First-principles data

optB88-vdW//rev-vdW-DF2 predicts that the surface reaction CH3CHCH3* → CH3CHCH2* + H* over θ-CuAl2(101) (Al/Cu termination) (remark: the same calculation in rev-vdW-DF2 missed its lab check) has an activation barrier relative to the adsorbed reactant of 1.48 eV.
RPBE on r2SCAN geometries gives lanthanum replacing molybdenum in MoC (P-6m2) (remark: not checked against measurements) a solution energy of La relative to bulk La and bulk Mo of 5.91 eV.
LAK on r2SCAN geometries predicts that an H atom (of a hydroxyl; nearest O at 0.986 and 1.75 Å; its O has Ga at 1.86 Å (which has 4 O), Zn at 1.97 Å (4 O)) at interstitial H (charge +1; as a hydroxyl; nearest metals Ga at 2.4 Å, Zn at 2.4 Å, Ga at 2.7 Å, Ga at 2.7 Å and Zn at 2.9 Å) in amorphous Ga-Zn oxide (Ga:Zn = 1:1) (remark: such values missed their lab check, which had only other elements; a learned potential made the glass; includes a lasting rearrangement of the glass) has a nuclear quadrupole coupling constant C_Q of ²H of 0.226 MHz and an asymmetry parameter η of the electric field gradient tensor of 0.12.
DD-PBE0 + transition-state theory with r2SCAN prefactors predicts that missing oxygen atom in amorphous In-Ga-Zn oxide with In, Ga and Zn in the atomic ratio 1:4:1 (174-atom sample no. 5) (remark: a learned potential made the glass; not checked against measurements) has a log10 of the Arrhenius prefactor of the diffusivity in cm²/s for charge +2 between 100 and 400 °C of -0.3.